Computed values

clean Ru(0001), reaction Hf(NMe2)4 → C8H23HfN4* + H* (by C-H scission; Hf(NMe2)4 = tetrakis(dimethylamido)hafnium) at a full inhibitor layer of CF3COOH (bound by CF3COOH → C2O2F3* + ½ H2; 6.3 per nm²), 1.57 nm² cell, gas at 10 Pa
functional: transition-state theory on rev-vdW-DF2//r2SCAN+rVV10
remark: not checked against measurements; a higher saddle may lie on the way; other bonds change too; the inhibitors move aside, over an unknown barrier; with estimated vibrations
log10 of the reverse rate constant in s⁻¹ (250 °C): -1.2
log10 of the reaction probability per collision (250 °C): -35.7

amorphous HfO2 surface with 6.7 OH groups per nm² following the reaction MoOCl4 → MoOCl3* + Cl*, reaction MoOCl3* + H2 → MoHOCl2* + HCl, 1.19 nm² cell, gas at 10 Pa
functional: transition-state theory on optB88-vdW//r2SCAN+rVV10
remark: not checked against measurements; a lower path may exist; one patch of a glass that a learned potential made; other bonds change too; the precursor's own reaction is doubtful; the reference surface relaxed to a lower form
log10 of the reverse rate constant in s⁻¹ (250 °C): 7.5

non-crystalline SiO2 with 4.1 surface OH groups per square nanometer, reaction [C4H9O3P]H* + HfCl4 → [C4H9O3P]HfCl3* + HCl at a full inhibitor layer of butylphosphonic acid (bound by BuPO3H2 + OH* → PC4H10O3* + H2O; 3.4 per nm²), 1.45 nm² cell, gas at 10 Pa
functional: transition-state theory on r2SCAN+rVV10
remark: not checked against measurements; a chelated product may be lower; an unconfirmed saddle; one patch of a glass that a learned potential made; the slab has a lower form; with estimated vibrations
log10 of the reverse rate constant in s⁻¹ (250 °C): 11.9

native cobalt oxide, modelled as wurtzite CoO(0001) with 5.7 bridging OH/nm², reaction OH* + BuSH → SBu* + H2O (BuSH = butanethiol), 1.40 nm² cell, gas at 10 Pa
functional: transition-state theory on HSE06-D3(BJ)//r2SCAN+rVV10
remark: r2SCAN+rVV10 missed its lab check on sticking probabilities
log10 of the reverse rate constant in s⁻¹ (250 °C): 9.7
log10 of the reaction probability per collision (250 °C): 0.0

clean Mo(110), reaction MoCl5 → MoCl4* + Cl* at a full inhibitor layer of butanoic acid (bound by nPrCOOH → C4H7O* + O* + ½ H2; 3.9 per nm²), 1.54 nm² cell, gas at 10 Pa
functional: transition-state theory on r2SCAN+rVV10
remark: not checked against measurements; from a constrained structure, not a true saddle; other bonds change too; the inhibitors move aside, over an unknown barrier; the top may be a constrained point on the way into the layer; with estimated vibrations
log10 of the reverse rate constant in s⁻¹ (400 °C): 8.7

pristine TiN(100), reaction [C2H3O2]* + TiCl4 → Cl* + [C2H3O2]TiCl3* at a full inhibitor layer of acetic acid (bound by AcOH → C2H3O2* + ½ H2; 5.6 per nm²), 1.78 nm² cell, gas at 10 Pa
functional: transition-state theory on rev-vdW-DF2//r2SCAN+rVV10
remark: not checked against measurements; an unconfirmed saddle; with estimated vibrations
log10 of the reverse rate constant in s⁻¹ (250 °C): 11.4

bare Cu(111), reaction Mo(cht)(CO)3 → C10H7MoO3* + H* (by C-H scission; Mo(cht)(CO)3 = tricarbonyl(cycloheptatriene)molybdenum), 0.88 nm² cell, gas at 10 Pa
functional: transition-state theory on r2SCAN+rVV10
remark: this method missed its lab check on sticking probabilities; crowded by its periodic images
log10 of the reverse rate constant in s⁻¹ (250 °C): 6.4
log10 of the reaction probability per collision (250 °C): 0.0

a-Si3N4 surface bearing 4.3 NH2 groups and 4.3 NH groups per nm², reaction N-H* + WCl5 → N-WCl4* + HCl, 1.16 nm² cell, gas at 10 Pa
functional: transition-state theory on rev-vdW-DF2//r2SCAN+rVV10
remark: this method missed its lab check on sticking probabilities; its edge-sharing tetrahedra may be unusually reactive; one patch of a glass that a learned potential made; other bonds change too; the slab has a lower form
log10 of the reverse rate constant in s⁻¹ (250 °C): 5.6
log10 of the reaction probability per collision (250 °C): 0.0

bare W(110), reaction Ta(NMe2)5 → Ta(NMe2)4* + NMe2* (Ta(NMe2)5 = pentakis(dimethylamido)tantalum) at a full inhibitor layer of bis(dimethylamino)dimethylsilane (bound by SiMe2(NMe2)2 → SiC4H12N* + C2H6N*; 1.3 per nm²), less one molecule per cell,, 1.48 nm² cell, gas at 10 Pa
functional: transition-state theory on rev-vdW-DF2//r2SCAN+rVV10
remark: not checked against measurements; with estimated vibrations
log10 of the reverse rate constant in s⁻¹ (250 °C): -3.7
log10 of the reaction probability per collision (250 °C): -10.5

non-crystalline Al2O3 with 7.2 surface OH groups per square nanometer, reaction OH* + Hacac → acac* + H2O (Hacac = acetylacetone (enol)), 1.11 nm² cell, gas at 10 Pa
functional: transition-state theory on HSE06-D3(BJ)//r2SCAN+rVV10
remark: r2SCAN+rVV10 missed its lab check on sticking probabilities; one patch of a glass that a learned potential made; other bonds change too; the slab has a lower form
log10 of the reverse rate constant in s⁻¹ (250 °C): 10.3

bare C54-phase TiSi2(001), reaction [C2H3O2]* + Ru(tmm)(CO)3 → [C2H3O2]Ru(tmm)(CO)2* + CO (Ru(tmm)(CO)3 = tricarbonyl(trimethylenemethane)ruthenium) at a full inhibitor layer of acetic acid (bound by AcOH → C2H3O2* + H*; 3.2 per nm²), less one molecule per cell,, 1.57 nm² cell, gas at 10 Pa
functional: transition-state theory on optB88-vdW//r2SCAN+rVV10
remark: not checked against measurements; an unconfirmed saddle; the slab has a lower form; with estimated vibrations
log10 of the reverse rate constant in s⁻¹ (250 °C): 12.5
log10 of the reaction probability per collision (250 °C): -10.7

OH-terminated hexagonal La2O3(0001) at a coverage of 10.0 OH nm⁻², reaction O-H* + HfCl4 → O-HfCl3* + HCl, 1.20 nm² cell, gas at 10 Pa
functional: transition-state theory on r2SCAN+rVV10
remark: this method missed its lab check on sticking probabilities; a higher saddle may lie on the way; other bonds change too; the saddle may be that of another motion; the slab has a lower form; the surface has many forms, and lower ones may exist; with estimated vibrations
log10 of the reverse rate constant in s⁻¹ (250 °C): 10.4
log10 of the reaction probability per collision (250 °C): 0.0

hydrogen-terminated 4H-SiC(0001) surface with one H bonded to each topmost Si, reaction Si-H* + HfCl4 → Si-Cl* + HfHCl3, 0.98 nm² cell, gas at 10 Pa
functional: transition-state theory on ωB97M-V//r2SCAN+rVV10
remark: r2SCAN+rVV10 missed its lab check on sticking probabilities; on the hexagonally stacked one of this polytype's two terraces; other bonds change too
log10 of the reverse rate constant in s⁻¹ (250 °C): 7.4

hydroxylated m-ZrO2(-111) surface (4.5 bridging OH/nm²), reaction O-H* + Hf(NMe2)4 → O-Hf(NMe2)3* + HNMe2 (Hf(NMe2)4 = tetrakis(dimethylamido)hafnium), 1.33 nm² cell, gas at 10 Pa
functional: transition-state theory on optB88-vdW//r2SCAN+rVV10
remark: r2SCAN+rVV10 missed its lab check on sticking probabilities
log10 of the reverse rate constant in s⁻¹ (250 °C): 6.7
log10 of the reaction probability per collision (250 °C): 0.0

bare tetragonal W2N(001), of the β-Mo2N type, reaction MoO2Cl2 → MoO2Cl* + Cl*, 1.46 nm² cell, gas at 10 Pa
functional: transition-state theory on optB88-vdW//r2SCAN+rVV10
remark: r2SCAN+rVV10 missed its lab check on sticking probabilities; a lower path may exist; its electronic state is in doubt; the product is barely a minimum; the slab has a lower form
log10 of the reverse rate constant in s⁻¹ (250 °C): 12.1